Crystal & Space group & Case & Theory & Remark & Result & measured \\
\hline
Ba2Pt & P63/mmc & - & PBE & - & mean atomic volume 35 A^3/atom & - \\
HfSeTe & Pnma, #62 & (001) face & r²SCAN & - & ionization potential 5.1 eV & - \\
GaIrMg & Pnma, #62 & (101) face & RPBE & - & RPBE molecular adsorption energy of CO -1.93 eV & - \\
tetragonal pentamolybdenum trisilicide & I4/mcm, #140 & (110) face & PBE & - & surface formation energy 2.4 J/m² & - \\
SiO2: α-quartz with 2 F and 2 H added, and 1 O removed, in charge state +2, structure a57345 & - & - & r²SCAN & - & energy relative to the starting structure -1.18 eV & - \\
ThRhSi3 & I4mm & (100) surface & r²SCAN & - & surface formation energy 1.4 J/m² & - \\
Ca$_{2}$H$_{5}$KPd & I4/mcm, #140 & - & r²SCAN & - & computed band-gap energy 1.8 eV & - \\
Al$_{13}$Hf$_{2}$Ti$_{5}$ & Pmmm, #47 & - & r²SCAN & - & crystal density 4.83 g/cc; signed distance to the hull of all other phases (positive above) 23 meV atom⁻¹; cohesive energy 4.60 eV atom⁻¹; electronic density of states at the Fermi level N(E$_{F}$) 0.40 per eV per atom & - \\
Ga$_{3}$O$_{6}$Sc & R3, #146 & - & r²SCAN & - & crystal density 5.73 g/cc; signed distance to the hull of all other phases (positive above) 48 meV atom⁻¹; cohesive energy 5.44 eV atom⁻¹ & - \\
α-NaAlO2 & R-3m & - & r²SCAN & - & bulk modulus 150 GPa & - \\
GaLiS$_{4}$Sn & I$\bar{4}$, #82 & - & G₀W₀@r2SCAN & - & computed E$_{g}$^G₀W₀ 3.92 eV & - \\
Bi$_{2}$HgS$_{4}$ & C2/m, #12 & - & r²SCAN & - & formation enthalpy -0.4 eV atom⁻¹ & - \\
GaAs, doped with 10^18.5 cm⁻³ Be, grown at 520 °C with anion share 0.5 & - & - & VASP (PBEsol) & in holes, at the solubility limit & log₁₀ of the upper limit on doping in cm⁻³ 20.38 & - \\
BaPtSr & F$\bar{4}$3m, #216 & - & PBE & - & net magnetization 0.0 μB per atom & - \\
ZnTe grown at 1000 °C (anion share 0.3) with P at a doping level of 10^19 cm⁻³ & - & - & HSE (33% exact exchange) defect and phase energies in mass action & - & solute supersaturation Δμ -0.284 eV & - \\
Ba$_{2}$CuIO$_{2}$ & Pmmn, #59 & gap: HSE06, wavelength: 589, thickness: 500 & r2SCAN+rVV10 with independent particles and HSE06's gap, at long wavelengths & - & independent-particle refractive index in the long-wavelength limit 1.88; independent-particle birefringence Δn in the long-wavelength limit 0.057 & - \\
Er$_{5}$Pt$_{3}$ & I4/mcm, #140 & (211) face & r²SCAN & - & surface formation energy 1.0 J/m² & - \\
AgAsBa & P6$_{3}$/mmc, #194 & (10$\bar{1}$3) face & r²SCAN & - & surface formation energy 0.7 J/m² & - \\
CuScO$_{2}$ doped to 10^19.4 cm⁻³ with calcium, grown at 1100 °C in 10^−1 bar of hydrogen with anion and copper shares of 0 and 1 respectively, and subsequently annealed at 400 °C & - & - & VASP (PBEsol with hybrid band edges) & hydrogen from H2 or its compound with the anion, whichever gives it the lower chemical potential & log10 of the hole concentration in cm⁻³ 18.22; solute supersaturation Δμ -0.181 eV & - \\
1.15 µm layer of doped (1 × 10¹⁵/cm³) AlGaP$_{2}$ & - & - & PBE phonon scattering with HSE06-matched bands in an energy-diffusion equation & - & drift velocity of electrons at breakdown 0.689 10⁷ cm/s & - \\
Ba$_{3}$NiRh & R3m, #160 & - & r2SCAN+rVV10 & - & net magnetization 0.2 μB per atom & - \\
hexagonal Pt$_{3}$U & - & - & r²SCAN & - & crystal density 19.17 g/cc; signed distance to the hull of all other phases (positive above) -67 meV atom⁻¹; cohesive energy 6.51 eV atom⁻¹; electronic density of states at the Fermi level N(E$_{F}$) 1.10 per eV per atom & density 19.4 g/cm³ (hexagonal) \\
Mg$_{2}$PdRh$_{2}$Sn$_{4}$ & I$\bar{4}$m2, #119 & - & r²SCAN & - & net magnetization 0.0 μB per atom & - \\
AlHKP & P3m1, #156 & - & r2SCAN+rVV10 & - & net magnetization 0.0 μB per atom & - \\